the reaction Al(Me-amd)Cl2* → AlCl2* + Me-amd* on Al-terminated θ-CuAl2(001) (Me-amd: N,N'-dimethylacetamidinate) was studied in rev-vdW-DF2 (remark: this method missed its lab check), where its activation energy (E$_{a}$) relative to the adsorbed reactant state equals 0.51 eV and its transition-state level on the energy profile, with the gas-phase reactant as zero equals -1.39 eV. Within optB88-vdW//rev-vdW-DF2, the reaction Ru(Me-amd)2* → Ru(Me-amd)* + Me-amd* on Ru(10-11) (Me-amd: N,N'-dimethylacetamidinate) (remark: the same calculation in rev-vdW-DF2 missed its lab check; a much lower path may exist; DFT didn't follow the whole path) is found to have an activation energy (E$_{a}$) relative to the adsorbed reactant state of 1.58 eV. the reaction NH2N* → NHN* + H* on Rh(111) was studied in rev-vdW-DF2 (remark: this method missed its lab check), where its activation energy (E$_{a}$) relative to the adsorbed reactant state equals 1.23 eV. scission of surface-bound CCO into surface-bound CO and a carbon adatom on Mo(321) was studied in rev-vdW-DF2 (remark: this method missed its lab check), where its activation energy (E$_{a}$) relative to the adsorbed reactant state equals 0.85 eV. Within optB88-vdW//rev-vdW-DF2, breakdown of CH$_{2}$CC already adsorbed on Al-terminated Al$_{3}$Ti(110) into CH$_{2}$C* and adsorbed C (remark: the same calculation in rev-vdW-DF2 missed its lab check; the saddle has no imaginary mode on a rigid slab) is found to have an activation energy (E$_{a}$) relative to the adsorbed reactant state of 0.97 eV. Within optB88-vdW//rev-vdW-DF2, the dissociation of CNH$_{2}$* into CNH* and H* on N-terminated ε-TaN(10-11) (remark: the same calculation in rev-vdW-DF2 missed its lab check) is found to have an activation energy (E$_{a}$) relative to the adsorbed reactant state of 1.16 eV. the reaction SiH2* → SiH* + H* on Si-terminated C54-TiSi2(111) was studied in rev-vdW-DF2 (remark: this method missed its lab check; the surface itself rearranges), where its activation energy (E$_{a}$) relative to the adsorbed reactant state equals 0.36 eV. Within r²SCAN+rVV10//rev-vdW-DF2, the reaction SiBr4* → SiBr3* + Br* on Si-terminated tetragonal MoSi2(112) (remark: the same calculation in rev-vdW-DF2 missed its lab check) is found to have an activation energy (E$_{a}$) relative to the adsorbed reactant state of 0.61 eV and a transition-state level on the energy profile, with the gas-phase reactant as zero of 0.06 eV. the reaction AlH2(Cp)* → AlH2* + (Cp)* on Al/Sc-terminated Al3Sc(111) was studied in optB88-vdW//rev-vdW-DF2 (remark: the same calculation in rev-vdW-DF2 missed its lab check), where its activation energy (E$_{a}$) relative to the adsorbed reactant state equals 0.14 eV and its transition-state level on the energy profile, with the gas-phase reactant as zero equals -1.63 eV. Within rev-vdW-DF2, the splitting of Al(C2H5)Cl2* into AlCl2* and C2H5* on the RuAl(100) surface with aluminum as the outermost layer (remark: this method missed its lab check) is found to have an activation energy (E$_{a}$) relative to the adsorbed reactant state of 0.98 eV and a transition-state level on the energy profile, with the gas-phase reactant as zero of -1.29 eV. the H-transfer step from adsorbed CH$_{3}$CH$_{2}$C to the Ni(111) surface, CH$_{3}$CH$_{2}$C* → CH$_{3}$CHC* + H* was studied in RPBE//rev-vdW-DF2, where its activation energy (E$_{a}$) relative to the adsorbed reactant state equals 1.03 eV. the surface reaction cyclo[CCCH$_{2}$CHCCHCH$_{2}$CH](ads) → cyclo[CCCH$_{2}$CHCCCH$_{2}$CH](ads) + H(ads) on Ir(111) was studied in RPBE//rev-vdW-DF2, where its activation energy (E$_{a}$) relative to the adsorbed reactant state equals 0.68 eV. Within RPBE//rev-vdW-DF2, H transfer from adsorbed cyclo[CH(CH$_{3}$)CH$_{2}$CH$_{2}$CH$_{2}$CH$_{2}$] to the Si-terminated PtSi(011) surface (indexed with b < a < c) to form adsorbed cyclo[C(CH$_{3}$)CH$_{2}$CH$_{2}$CH$_{2}$CH$_{2}$] (remark: further bonds break past the saddle; the reactant is unbound in this method, so this means little) is found to have an activation energy (E$_{a}$) relative to the adsorbed reactant state of 1.00 eV. the H-transfer step from adsorbed CH$_{3}$C to the Co(0001) surface, CH$_{3}$C* → CH$_{2}$C* + H* was studied in RPBE//rev-vdW-DF2, where its activation energy (E$_{a}$) relative to the adsorbed reactant state equals 0.89 eV. Within r²SCAN+rVV10//rev-vdW-DF2, the dissociation of adsorbed CH$_{3}$NCH$_{2}$ into adsorbed CH$_{2}$NCH$_{2}$ and H on the Ni/Si-terminated NiSi(111) surface (remark: the same calculation in rev-vdW-DF2 missed its lab check) is found to have an activation energy (E$_{a}$) relative to the adsorbed reactant state of 1.10 eV and a transition-state level on the energy profile, with the gas-phase reactant as zero of -1.65 eV. the reaction PH3* → PH2* + H* on Al/Ir-terminated IrAl(110) was studied in optB88-vdW//rev-vdW-DF2 (remark: the same calculation in rev-vdW-DF2 missed its lab check), where its activation energy (E$_{a}$) relative to the adsorbed reactant state equals 0.41 eV and its transition-state level on the energy profile, with the gas-phase reactant as zero equals -1.32 eV.